Calculated properties

With HSE12, we obtain for ZrTaSi [I4/mmm] an electronic DOS in a window of about ±0.2 eV centered on the Fermi energy of 0.297 states/eV per atom, a GH of 80.38 GPa, a Hill Young's modulus EH of 208.6 GPa, an elastic stiffness constant C11 of 225.7 GPa, an elastic stiffness constant C12 of 189.3 GPa and an elastic stiffness constant C13 of 91.55 GPa.

With PET-OMat-S (machine-learned potential), we obtain for MnCo2Ga3 [P4/mmm] ((110) in-plane biaxial strain of -3.6%) an E_strain of 26.05 meV/atom and a half-trace of the in-plane stress tensor (compression negative) of -10.02 GPa.

With r²SCANh, we obtain for zinc metatitanate [R3c] (using the ZnSnO3 cell parameters) a computed minimum direct energy gap of 4.378 eV. Measurements on unstrained ZnTiO3 (R-3) find a band gap of 3.1 eV.

Calculations on V2SSe2Te [P3m1] with r²SCAN+rVV10 (remark: without LO-TO splitting) yield a highest phonon wavenumber at q = 0 (without LO–TO splitting) of 345 cm⁻¹.

With PBEsol, we obtain for CuNbO3 [C2/m] (-1.5% biaxial strain in the (100) plane) an E_strain of 1.576 meV/atom and a half-trace of the in-plane stress tensor (compression negative) of -1.192 GPa.

Calculations on HfSn4S3Se7 [P3m1] with r2SCAN yield a computed Eg of 0.50 eV.

With r2SCAN, we obtain for PdAg2Sn4 [R-3m] an electronic DOS in a window of about ±0.2 eV centered on the Fermi energy of 0.423 states/eV per atom.

Calculations on Na2Li2Cd2Se3S [C2] with PBEsol yield a computed Eg of 1.00 eV.

With DD-PBE0, we obtain for Li2InAlSeS3 [P1] a computed Eg of 4.24 eV.

With r2SCAN, we obtain for CsRbLiInH6 [P3m1] ((0001)-plane biaxial strain: +1.6%, cell clamped out of plane) a computed minimum direct energy gap of 2.149 eV.

With EAM (force field), we obtain for CoNi3Pt2 [P3m1] a cell volume per atom of 12.4 Å^3/atom.

With GAM, we obtain for α-Ta2C [P-3m1] an electronic DOS in a window of about ±0.4 eV centered on the Fermi energy of 0.253 states/eV per atom.